Task: estimate the r2SCAN+rVV10 result for BrHOZn (space group Pna21).
Answer: volume 17.1 Å3/atom

Task: estimate the r2SCAN+rVV10, from the Fermi surface result for I3RuY3 (space group P21/m).
Answer: mean plasma energy ħω_p 0.85 eV

Q: What does HSE06+D3 give for příbramite (copper antimony diselenide) (space group Pnma)?
A: The calculated smallest direct gap is 1.41 eV and the density is 6.28 g cm⁻³.

Q: What does r2SCAN with independent particles and r2SCAN's gap give for As6Ca5Ti2 (space group Pbam) (gap: own, wavelength: 589, thickness: 500)?
A: The variation of the optical absorption onset with polarisation is 0.03 eV, the optical absorption coefficient α at 589 nm is 23.21 per μm, the maximum theoretical power conversion efficiency (PCE) of a solar absorber layer 500 nm thick is 28.7 % and the independent-particle electronic dielectric constant is 10.60.